Calculated properties

Crystal & Space group & Method & Conduction-band effective mass [m₀] \\
\hline
Zn$_{4}$HgCdS$_{6}$ & P3m1 & PBEsol & 0.13 \\